r2SCAN+rVV10 predicts that TaO$_{5}$As (space group #62) has a density of 5.09 g/cm^3, a decomposition energy (negative if stable) of 23 meV atom⁻¹ and a cohesion energy of 5.90 eV atom⁻¹.